DFT results

At the CCSD(T)//ωB97X-D3(BJ) level, the gas-phase protolysis TiF4 + (CH3)3CNH2 → Ti((CH3)3CNH)F3 + HF (remark: the same calculation in ωB97M-V missed its lab check on transition metals' reaction enthalpies) shows a H(products) − H(reactants) at 298 K of 60.2 kJ/mol.

At the transition-state theory on rev-vdW-DF2//r2SCAN+rVV10 level, the reaction O-H* + RuO4 → O-RuO3(OH)* at a full inhibitor layer of butyl(dimethylamino)dimethylsilane (bound by SiMe2(nBu)(NMe2) + H* → SiC6H15* + C2H7N; 2.1 per nm²), less one molecule per cell, on amorphous SiO2 with 4.1 OH/nm² (1.45 nm² cell, gas at 10 Pa) (remark: not checked against measurements; one patch of a glass that a learned potential made; the slab has a lower form; with estimated vibrations) shows a log10 of the first-order rate constant for reaction of the adsorbed species, in s⁻¹, at 250 °C of -0.9.

At the optB88-vdW//rev-vdW-DF2 level, the elementary step SiH3SiH2SiH2* + * → SiH3SiH2* + SiH2* on tetragonal WSi2(112) with Si termination (remark: the same calculation in rev-vdW-DF2 missed its lab check) shows an activation energy from the adsorbed reactant of 0.74 eV.

According to r2SCAN with HSE06 band edges, P_As in zinc-blende GaAs (with the pure elements as reservoirs) (remark: not checked against measurements) has a defect formation energy E^f for a mid-gap Fermi level of -0.10 eV and a lowest-formation-energy charge state at midgap of 0.00 e.

At the PBEsol on r2SCAN+rVV10 geometries level, a free-standing (112) film of 6 cation layers cut from tetragonal (P42/nmc) HfO2 (indexed on a 3.6 × 3.6 × 5.2 Å cell, bare, held to its symmetry) (remark: not checked against measurements) shows a ΔE_bulk of the parent phase relative to the m-phase (P21/c) of 134.8 meV per cation.

At the r2SCAN-D4//ωB97X-D3(BJ) level, the gas-phase formation of BBr2NHNH2 and HBr from BBr3 and N2H4 by protonolysis shows a H(products) − H(reactants) at 298 K of -77.4 kJ/mol.

According to ωB97M-V/SMD//B3LYP-D4, the third transition state in the aqueous cleavage of the B-N bond of B(NH2)(OH)-NHB(NH2)2 (a cluster model of boron nitride) by HF2⁻ (3 further explicit waters, etchant at 1 mol/L, associative path; at this point: H transfer) has a Wiberg bond index of the B–N bond to the leaving group of 0.60, a central B atomic charge (IAO) of 0.91 e and a q_IAO(leaving N) of -0.73 e.

According to PBE0-D3(BJ), gaseous Sc(SiH3)Cl2 has a central-atom-to-ligand Sc-Si distance of 2.713 angstrom, a central-atom-to-ligand Sc-Cl distance of 2.269 angstrom, an IAO atomic charge at the Sc center of 1.28 e and a central-atom Sc charge from Bader charge analysis of 1.89 e.